Crystal & Space group & Case & Functional & Result \\
\hline
trigonal BaGe$_{4}$O$_{9}$ & P321 & (10$\bar{1}$0) surface, top layer O, then GeO and, on the other side, top layer O, then O and BaGe$_{2}$O & DFT-r2SCAN & surface energy averaged over both terminations 1.28 J/m^2; occupied surface-state energy referenced to the valence band top 1.36 eV; half the trace of the mean surface stress tensor (tensile positive) 0.5 N/m \\
tetragonal Ta$_{4}$WMn & P4/mmm & (100) surface, top layer Ta$_{2}$W, then Ta$_{2}$Mn and, on the other side, top layer Ta$_{2}$Mn, then Ta$_{2}$W & DFT-r2SCAN & surface energy averaged over both terminations 3.34 J/m^2; half the trace of the mean surface stress tensor (tensile positive) 2.1 N/m \\
orthorhombic PbIn$_{2}$S$_{4}$ & Pnma & (101) surface, top layer S, then In and, on the other side, top layer S, then InS, S and PbS & DFT-r2SCAN & surface energy averaged over both terminations 0.49 J/m^2; occupied surface-state energy referenced to the valence band top 0.39 eV; half the trace of the mean surface stress tensor (tensile positive) 0.8 N/m \\
monoclinic CdZnS$_{2}$ & Cm & (30$\bar{1}$) surface, top layer Cd$_{2}$Zn$_{2}$S$_{3}$, then S and, on the other side, top layer S, then Cd$_{2}$Zn$_{2}$S$_{3}$ & DFT-r2SCAN & surface energy averaged over both terminations 0.51 J/m^2; half the trace of the mean surface stress tensor (tensile positive) 0.2 N/m \\
tetragonal ThGeSe & I4/mmm & (101) surface, top layer Se, then Th and, on the other side, top layer Ge, then Se & DFT-r2SCAN & surface energy averaged over both terminations 1.13 J/m^2; half the trace of the mean surface stress tensor (tensile positive) 1.5 N/m \\
orthorhombic InAlN$_{2}$ & Pna2$_{1}$ & (110) surface, top layer In, then N and, on the other side, top layer InN, then InN & DFT-r2SCAN & surface energy averaged over both terminations 1.89 J/m^2; occupied surface-state energy referenced to the valence band top 0.37 eV; surface LUMO depth below the bulk conduction band minimum 0.16 eV; half the trace of the mean surface stress tensor (tensile positive) -0.4 N/m \\
tetragonal V$_{4}$Zn$_{5}$ & I4/mmm & (110) surface, top layer V$_{2}$Zn, then V$_{2}$Zn and, on the other side, top layer 3 Zn, then V$_{2}$Zn & DFT-r2SCAN & surface energy averaged over both terminations 1.66 J/m^2; half the trace of the mean surface stress tensor (tensile positive) 0.7 N/m \\
cubic Ni$_{2}$AlO$_{4}$ & Fd$\bar{3}$m & (111) surface, top layer Ni, then Al and, on the other side, top layer Al, then 4 O & DFT-r2SCAN & surface energy averaged over both terminations 2.04 J/m^2; half the trace of the mean surface stress tensor (tensile positive) -1.3 N/m \\
monoclinic Zr$_{8}$N$_{7}$ & C2/m & (100) surface, top layer 3 N, then 4 Zr and, on the other side, top layer 4 Zr, then 4 N & DFT-r2SCAN & surface energy averaged over both terminations 2.67 J/m^2; half the trace of the mean surface stress tensor (tensile positive) -0.6 N/m \\
La2NiRh2 & Cmce & (001) surface, ending in Ni over La and, on the other side, ending in La over 2 Rh & DFT-r2SCAN & surface energy averaged over both terminations 1.30 J/m^2; half the trace of the mean surface stress tensor (tensile positive) 1.6 N/m \\
hexagonal Sc$_{6}$RhTe$_{2}$ & P$\bar{6}$2m & (11$\bar{2}$0) surface, top layer 2 Sc, then RhTe$_{2}$ and, on the other side, top layer Sc, then 2 Sc & DFT-r2SCAN & surface energy averaged over both terminations 0.95 J/m^2; half the trace of the mean surface stress tensor (tensile positive) 0.5 N/m \\
orthorhombic Ti$_{3}$Ta$_{3}$Si$_{4}$ & Amm2 & (113) surface, top layer Ta, then Ti and, on the other side, top layer Ti, then 2 Si & DFT-r2SCAN & surface energy averaged over both terminations 2.38 J/m^2; half the trace of the mean surface stress tensor (tensile positive) 2.1 N/m \\
tetragonal YNi$_{6}$Si$_{6}$ & P$\bar{4}$b2 & (001) surface, top layer Y, then 2 Si and, on the other side, top layer 2 Si, then 2 Ni & DFT-r2SCAN & surface energy averaged over both terminations 1.64 J/m^2; half the trace of the mean surface stress tensor (tensile positive) 2.8 N/m \\
delta-Pd2Al3 & P-3m1 & (10-10) surface, ending in Al over PdAl and, on the other side, ending in PdAl over PdAl & DFT-r2SCAN & surface energy averaged over both terminations 1.57 J/m^2; half the trace of the mean surface stress tensor (tensile positive) 0.4 N/m \\
tetragonal Sc$_{5}$Ir$_{4}$Si$_{10}$ & P4/mbm & (210) surface, top layer Si, then a half-occupied layer of Si, Si (out of ScSi), ScIr (out of ScIr$_{2}$), Si, Sc (out of ScSi), ScSi, a half-occupied layer of Si and Ir$_{2}$Si and, on the other side, top layer Si, then a half-occupied layer of Si, Si (out of ScSi), Ir (out of ScIr$_{2}$), Si, Sc (out of ScSi), ScSi, a half-occupied layer of Si and Ir$_{2}$Si & DFT-r2SCAN & surface energy averaged over both terminations 1.71 J/m^2; half the trace of the mean surface stress tensor (tensile positive) 1.9 N/m \\
Ba2PdPtIn4 & Amm2 & (100) surface, ending in In over BaPt and, on the other side, ending in In over BaPd & DFT-r2SCAN & surface energy averaged over both terminations 0.82 J/m^2; half the trace of the mean surface stress tensor (tensile positive) 0.5 N/m \\
monoclinic YVOSe$_{2}$ & C2/m & (100) surface, top layer O, then Y and, on the other side, top layer Se, then Se and 2 V & DFT-r2SCAN & surface energy averaged over both terminations 0.81 J/m^2; half the trace of the mean surface stress tensor (tensile positive) 0.4 N/m \\
triclinic Ge$_{7}$Si$_{25}$ & P1 & ($\bar{2}$12) surface, top layer Ge$_{5}$Si$_{11}$, then Ge$_{2}$Si$_{14}$ and, on the other side, top layer Ge$_{2}$Si$_{14}$, then Ge$_{5}$Si$_{11}$ & DFT-r2SCAN & surface energy averaged over both terminations 1.55 J/m^2; half the trace of the mean surface stress tensor (tensile positive) 0.4 N/m \\
cubic In$_{3}$GaSb$_{4}$ & P$\bar{4}$3m & (210) surface, top layer a half-occupied layer of Sb, then 2 In and, on the other side, top layer a half-occupied layer of Sb, then Sb and InGa & r2SCAN+rVV10 & surface energy averaged over both terminations 0.74 J/m^2; half the trace of the mean surface stress tensor (tensile positive) 1.0 N/m \\
hexagonal ScZrAu$_{2}$Ga$_{2}$ & P$\bar{6}$m2 & (10$\bar{1}$0) surface, top layer a half-occupied layer of Au, then 2 Ga and, on the other side, top layer a half-occupied layer of Au, then ScZr & DFT-r2SCAN & surface energy averaged over both terminations 1.77 J/m^2; half the trace of the mean surface stress tensor (tensile positive) 1.8 N/m \\
hexagonal MnNiGe & P63/mmc & (0001) surface, ending in Mn over NiGe and, on the other side, ending in NiGe over Mn & DFT-r2SCAN & surface energy averaged over both terminations 1.26 J/m^2; half the trace of the mean surface stress tensor (tensile positive) 1.3 N/m \\
rhombohedral CuGeAsS & R3m & (10$\bar{1}$1) surface, top layer a half-occupied layer of Cu, then As and, on the other side, top layer a half-occupied layer of Cu, then S & DFT-r2SCAN & surface energy averaged over both terminations 0.81 J/m^2; half the trace of the mean surface stress tensor (tensile positive) 0.5 N/m \\
tetragonal MgVRhIr & P4mm & (001) surface, top layer Mg, then Rh and, on the other side, top layer Ir, then V & DFT-r2SCAN & surface energy averaged over both terminations 1.92 J/m^2; half the trace of the mean surface stress tensor (tensile positive) 1.3 N/m \\
PuNi5 & P6/mmm & (0001) surface, ending in PuNi2 over 3 Ni and, on the other side, ending in 3 Ni over PuNi2 & DFT-r2SCAN & surface energy averaged over both terminations 2.25 J/m^2; half the trace of the mean surface stress tensor (tensile positive) 1.3 N/m \\